Calculated properties

| crystal | system | functional | remark | result |
|---|---|---|---|---|
| bare TiN(100) slab | reaction MoF6 → MoF6* (between the inhibitors) at a full inhibitor layer of aniline (bound by aniline → C6H6N* + ½ H2; 4.5 per nm²), supercell area of 1.78 nm² | r2SCAN+rVV10 | not checked against measurements; the top may be a constrained point on the way into the layer | transition-state energy relative to the separated reactants 0.30 eV |
| amorphous SiO2 with 4.1 F per nm² | etch step (*O)2SiF2 + HF(g) + NH3(g) → (*O)SiF3 + *OH + NH3(g) (HF breaking the Si-O back bond, with NH3 as the proton's relay), at the Si that starts bonded to F at 1.56, F at 1.58, O at 1.60 and O at 1.61 Å, whose 1.61 Å bond breaks, 1.45 nm² cell | HSE06-D3(BJ)//r2SCAN+rVV10 with a ωB97M-V cluster correction | r2SCAN+rVV10 missed its lab check on barriers; a barrierless path may exist; a higher saddle may lie on the way; one patch of a glass that a learned potential made; one site of one small amorphous model; the saddle covers only a later part of the step; the surface is metastable, as it has a lower form | transition-state energy relative to the separated reactants -0.92 eV |
| pristine Ru(0001) | reaction Hf(NMe2)4 → C8H23HfN4* + H* (by C-H scission; Hf(NMe2)4 = tetrakis(dimethylamido)hafnium) at a full inhibitor layer of 1,2,4-triazole (bound by triazole → C2H3N3*; 3.8 per nm²), supercell area of 1.57 nm² | rev-vdW-DF2//r2SCAN+rVV10 | not checked against measurements | transition-state energy relative to the separated reactants -0.13 eV; surface reaction barrier starting from the adsorbed state 0.63 eV; shift of the transition-state energy by the inhibitor, inhibited less uninhibited surface, each at its best site 2.71 eV; ΔE, separated reactants → adsorbed products -0.32 eV |
| amorphous Ta2O5 with 4.7×10¹⁴ OH/cm² | reaction Ru(tmm)(CO)3 → Ru(tmm)(CO)2* + CO (Ru(tmm)(CO)3 = tricarbonyl(trimethylenemethane)ruthenium) at a full inhibitor layer of (dimethylamino)trimethylsilane (bound by SiMe3(NMe2) + H* → SiC3H9* + C2H7N; 3.9 per nm²), supercell area of 1.27 nm² | rev-vdW-DF2//r2SCAN+rVV10 | not checked against measurements; from a constrained structure, not a true saddle; one patch of a glass that a learned potential made; the slab has a lower form | transition-state energy relative to the separated reactants 5.77 eV; surface reaction barrier starting from the adsorbed state 6.25 eV; shift of the transition-state energy by the inhibitor, inhibited less uninhibited surface, each at its best site 4.88 eV |
| amorphous Si3N4 surface with 4.3 NH2 nm⁻² and 4.3 NH nm⁻² | reaction [C5H7O2]* + TiCl4 → Cl* + [C5H7O2]TiCl3 at a full inhibitor layer of acetylacetone (enol) (bound by Hacac + NH2* → C5H7O2* + NH3; 3.4 per nm²), less one molecule per cell,, supercell area of 1.16 nm² | ωB97M-V//r2SCAN+rVV10 | not checked against measurements; its edge-sharing tetrahedra may be unusually reactive; one patch of a glass that a learned potential made; the slab has a lower form | transition-state energy relative to the separated reactants 1.55 eV; surface reaction barrier starting from the adsorbed state 2.61 eV; ΔE, separated reactants → adsorbed products 0.02 eV; reaction energy between isolated reactants and isolated products -0.05 eV |
| otherwise H-covered 4H-SiC(0001) | reaction SiCl3CH3(g) → SiCl2CH3* + Cl* (dissociative adsorption) at two neighbouring top atoms (bare Si and bare Si), 0.98 nm² cell | RPBE//r2SCAN+rVV10 | r2SCAN+rVV10 missed its lab check on barriers; a spin crossing wasn't calculated; its electronic state is in doubt | transition-state energy relative to the separated reactants 0.69 eV |
| disordered RuO2 adlayer on Ru(0001) with surface OH coverage of 3.8 per nm² (model of native RuOx on Ru) | reaction [C4H12NSi]* + Ru(tmm)(CO)3 → [C4H12NSi]Ru(tmm)(CO)2* + CO (Ru(tmm)(CO)3 = tricarbonyl(trimethylenemethane)ruthenium) at a full inhibitor layer of bis(dimethylamino)dimethylsilane (bound by SiMe2(NMe2)2 + H* → SiC4H12N* + C2H7N; 1.9 per nm²), supercell area of 1.57 nm² | r2SCAN+rVV10 | not checked against measurements; an unconfirmed saddle; one patch of a glass that a learned potential made | transition-state energy relative to the separated reactants 1.49 eV; surface reaction barrier starting from the adsorbed state 2.16 eV |
| pristine W(110) | reaction HfCl4 → HfCl4* (between the inhibitors) at a full inhibitor layer of diethyl disulfide (bound by Et2S2 → 2 C2H5S*; 2.7 per nm²), less one molecule per cell,, supercell area of 1.48 nm² | rev-vdW-DF2//r2SCAN+rVV10 | not checked against measurements; the inhibitors move aside, over an unknown barrier; the top may be a constrained point on the way into the layer | transition-state energy relative to the separated reactants -0.48 eV |
| a-WO3 with 4.1 OH/nm² (W native oxide model) | reaction O-[C5H13O2Si]* + Ru(EtCp)2 → O-Ru(EtCp)* + [C5H13O2Si]EtCp (Ru(EtCp)2 = bis(ethylcyclopentadienyl)ruthenium) at a full inhibitor layer of trimethoxy(propyl)silane (bound by Si(nPr)(OMe)3 + H* → SiC5H13O2* + CH4O; 2.0 per nm²), less one molecule per cell,, supercell area of 1.46 nm² | optB88-vdW//r2SCAN+rVV10 | not checked against measurements; from a constrained structure, not a true saddle; one patch of a glass that a learned potential made | transition-state energy relative to the separated reactants 3.93 eV; surface reaction barrier starting from the adsorbed state 5.32 eV |
| bare Mo(110) | reaction MoO2Cl2 → MoO2Cl* + Cl* at a full inhibitor layer of butylphosphonic acid (bound by BuPO3H2 → PC4H10O3* + ½ H2; 5.9 per nm²), less one molecule per cell,, 1.54 nm² cell | rev-vdW-DF2//r2SCAN+rVV10 | not checked against measurements; the reference layer relaxed to a lower form; the top may be a constrained point on the way into the layer | transition-state energy relative to the separated reactants 0.88 eV |
| amorphous HfO2 with 6.7 OH per nm² | reaction O-H* + HfCp2Me2 → O-Hf(C5H5)2Me* + CH4 (HfCp2Me2 = bis(cyclopentadienyl)dimethylhafnium) at a full inhibitor layer of (dimethylamino)trimethylsilane (bound by SiMe3(NMe2) + H* → SiC3H9* + C2H7N; 2.5 per nm²), 1.19 nm² cell | rev-vdW-DF2//r2SCAN+rVV10 | not checked against measurements; one patch of a glass that a learned potential made | transition-state energy relative to the separated reactants 1.55 eV; surface reaction barrier starting from the adsorbed state 2.21 eV; shift of the transition-state energy by the inhibitor, inhibited less uninhibited surface, each at its best site 1.82 eV; ΔE, separated reactants → adsorbed products -0.70 eV; reaction energy between isolated reactants and isolated products -0.57 eV |
| amorphous Al2O3 with 7.2×10¹⁴ OH/cm² | reaction [C4H9O3P]H* + Ru(EtCp)2 → [C4H9O3P]Ru(EtCp)* + EtCpH (Ru(EtCp)2 = bis(ethylcyclopentadienyl)ruthenium) at a full inhibitor layer of butylphosphonic acid (bound by BuPO3H2 + OH* → PC4H10O3* + H2O; 5.4 per nm²), less one molecule per cell,, supercell area of 1.11 nm² | HSE06-D3(BJ)//r2SCAN+rVV10 | not checked against measurements; one patch of a glass that a learned potential made; the reference layer relaxed to a lower form; the slab has a lower form | transition-state energy relative to the separated reactants 1.82 eV; surface reaction barrier starting from the adsorbed state 2.63 eV; ΔE, separated reactants → adsorbed products 1.11 eV; reaction energy between isolated reactants and isolated products 1.55 eV |
| wz-CoO(0001) with 5.7 bridging OH nm⁻², as a model of the native oxide on cobalt | reaction HfCp(OMe)3 → Hf(C5H5)(OMe)2* + OMe* (HfCp(OMe)3 = (cyclopentadienyl)trimethoxohafnium), supercell area of 1.40 nm² | r2SCAN+rVV10 | this method missed its lab check on barriers; other bonds change too; the saddle may be that of another motion | transition-state energy relative to the separated reactants -1.75 eV |
| Cu2O(100) with bridging OH at an areal density of 5.6/nm², standing in for copper's native oxide | reaction O-H* + HfCpCl3 → O-Hf(C5H5)Cl2* + HCl (HfCpCl3 = trichloro(cyclopentadienyl)hafnium), supercell area of 1.43 nm² | optB88-vdW//r2SCAN+rVV10 | r2SCAN+rVV10 missed its lab check on barriers | transition-state energy relative to the separated reactants -0.63 eV |
| non-crystalline Si2N2O | reaction Si-O + H2O → Si-OH + H-O of one molecule with one Si-O bond, mean of representative bonds, n = 3 | rev-vdW-DF2 on r2SCAN+rVV10 geometries | barely checked against measurements; a learned potential made the glass; probably about 0.2 eV too low, to judge by coupled cluster on molecules; at some sites the attacked bond doesn't fully break | TS energy (relative to the isolated molecule and bare glass) 2.22 eV |
| bare cubic TaN(100), distorted | reaction Ru(dmpd)2 → C14H21Ru* + H* (by C-H scission, on the surface's metal atoms; Ru(dmpd)2 = bis(2,4-dimethylpentadienyl)ruthenium), supercell area of 1.54 nm² | optB88-vdW//r2SCAN+rVV10 | r2SCAN+rVV10 missed its lab check on barriers; its electronic state is in doubt; other bonds change too; the ideal slab's distortion is peculiar to this cell | transition-state energy relative to the separated reactants -3.95 eV |
| amorphous TiO2 with 4.1×10¹⁴ OH/cm² | reaction O-H* + Ru(EtCp)2 → O-Ru(EtCp)* + EtCpH (Ru(EtCp)2 = bis(ethylcyclopentadienyl)ruthenium) at a full inhibitor layer of aniline (bound by aniline + OH* → C6H6N* + H2O; 2.7 per nm²), less one molecule per cell,, supercell area of 1.46 nm² | r2SCAN+rVV10 | not checked against measurements; an unconfirmed saddle; one patch of a glass that a learned potential made | transition-state energy relative to the separated reactants 0.98 eV; surface reaction barrier starting from the adsorbed state 2.12 eV; shift of the transition-state energy by the inhibitor, inhibited less uninhibited surface, each at its best site 0.58 eV |
| BPSG with an atomic ratio B:P:Si = 3:2:14 (modeled as Si28B6P4O75) | reaction B-O + HF → B-F + H-O of one molecule with one B-O bond, mean of representative bonds, n = 3 | r2SCAN on r2SCAN+rVV10 geometries | barely checked against measurements; the glass is a bond-switching model; probably about 0.2 eV too low, to judge by coupled cluster on molecules; at some sites the attacked bond doesn't fully break | TS energy (relative to the isolated molecule and bare glass) 0.95 eV; activation energy relative to the molecule's lowest-energy state next to the bond 1.36 eV |
| amorphous InGaZnO4 with 6.9×10¹⁴ OH/cm² | reaction HfCl4 → HfCl3* + Cl* at a full inhibitor layer of (dimethylamino)trimethylsilane (bound by SiMe3(NMe2) + H* → SiC3H9* + C2H7N; 3.4 per nm²), supercell area of 1.16 nm² | HSE06-D3(BJ)//r2SCAN+rVV10 | not checked against measurements; from a constrained structure, not a true saddle; one patch of a glass that a learned potential made; the slab has a lower form | transition-state energy relative to the separated reactants 0.96 eV; surface reaction barrier starting from the adsorbed state 1.44 eV; shift of the transition-state energy by the inhibitor, inhibited less uninhibited surface, each at its best site 2.82 eV |
| hydrogenated amorphous silicon (a-Si:H) containing 10% hydrogen (H12Si108 supercell) | reaction Si-H + HF → Si-F + H2 of one molecule with one Si-H bond, at one 1.5 Å bond picked for a low product, with the attacked Si bonded to 1 H and 3 Si, and the leaving H to 1 Si | r2SCAN on r2SCAN+rVV10 geometries | barely checked against measurements; a learned potential made the glass; some cells of the glass have a lower form; probably about 0.2 eV too low, to judge by coupled cluster on molecules | TS energy (relative to the isolated molecule and bare glass) 1.23 eV |
| amorphous silicon oxycarbide with 9% C and no H (modelled as Si42C10O64) | reaction Si-O + HCl → Si-Cl + H-O of one molecule with one Si-O bond, at one 1.65 Å bond picked for a low transition state, with the attacked Si bonded to 3 O and 1 C, and the leaving O to 2 Si at an angle of 92° to the bond | r2SCAN on r2SCAN+rVV10 geometries | barely checked against measurements; the glass is a bond-switching model; probably about 0.2 eV too low, to judge by coupled cluster on molecules; the highest of 2 saddles | TS energy (relative to the isolated molecule and bare glass) 0.35 eV; activation energy relative to the molecule's lowest-energy state next to the bond 0.65 eV |
| Cl-terminated Si(100)-(2×1) (one Cl per dimer atom) | etch step (*Si)2(*SiCl)Si• + COF2(g) → (*Si)2(*SiCl)SiF + COF(g) (the dangling bond taking F from COF2), in-plane cell area of 1.18 nm² | r2SCAN+rVV10 | this method missed its lab check on barriers; semilocal DFT tends to lower or remove radicals' barriers | transition-state energy relative to the separated reactants 0.90 eV; activation energy of the reverse reaction starting from the adsorbed products 1.53 eV |
| bare Cu(111) | reaction RuO4 → RuO4* (between the inhibitors) at a full inhibitor layer of benzenethiol (bound by PhSH → C6H5S* + ½ H2; 5.4 per nm²), less one molecule per cell,, 1.48 nm² cell | rev-vdW-DF2//r2SCAN+rVV10 | not checked against measurements; the inhibitors move aside, over an unknown barrier; the top may be a constrained point on the way into the layer | transition-state energy relative to the separated reactants 0.23 eV |